{"compound": "Ti4C2Te3Se", "space_group": "Amm2, No. 38", "method": "optB88-vdW", "ΔH_mix relative to Ti2CTe2 (I4/mmm) and Ti2CSe2 (I4/mmm) [meV/atom]": -5.011}